We ran DFT-r2SCAN on Mg2BiS [R-3m] and found that its shear modulus is 18.7 GPa, its Young's modulus is 50.7 GPa, its Poisson ratio is 0.36, its density is 5.42 g/cm³, its hydrostatic bulk modulus is 58.3 GPa and its universal anisotropy index is 7.4.

We ran r2SCAN+U on CrCmO4 [I4122] and found that its electron mass (in the ab plane) is 3.5 m_e and its electron mass (along c) is 2.4 m_e.

When Li4P2O7 [P-1] is calculated with r2SCAN shifted to the HSE06 gap, the refractive index at long wavelengths is 1.53, the electronic permittivity is 2.34, the refractive index at 589 nm is 1.54, the birefringence at long wavelengths is 0.016, the birefringence at 589 nm is 0.016 and the Abbe number is 85.

We ran DFT-r2SCAN on Pt6CuAl5 [Immm] and found that its absorption of a small sphere in water (400 to 700 nm) is 17 μm²/μm³ and its absorption of a small sphere in water (700 to 1350 nm) is 7.0 μm²/μm³.

We ran r2SCAN+rVV10 on CaHfSe3 [P63/mmc] and found that its density is 5.76 g/cm³.

When ordered ZnIn0.5Ga4.5 [P6/mmm] is calculated with DFT-r2SCAN, the volume is 19.0 Å³ per atom.

When K3RhO3 [P-1] is calculated with DFT-r2SCAN, the magnetic moment is 0.00 μB per atom.

We ran DFT-r2SCAN on Ni3Sn4 [C2/m] and found that its mean Bader charge (Ni) is -0.41 e and its mean Bader charge (Sn) is 0.30 e.

We ran DFT-r2SCAN on SrLa2Mg [P4mm] and found that its mean interband ε2 from 800 to 2500 nm is 44.

We ran DFT-r2SCAN on CaLaPd2Cu2 [P-3m1] (remark: metallic, and in good metals electrons carry most of the heat) and found that its bulk over shear modulus is 3.01, its longitudinal sound speed is 3.86 km/s, its transverse sound speed is 1.85 km/s, its mean sound speed is 2.08 km/s, its Debye temperature is 225 K and its minimum lattice thermal conductivity is 0.56 W/(m K).

When oP32-Ge is calculated with DFT-r2SCAN, the mean Bader basin volume (Ge) is 23.5 Å³.

We ran r2SCAN+U on RaU(PO4)2 [C2/c] and found that its magnetisation is 0.14 T.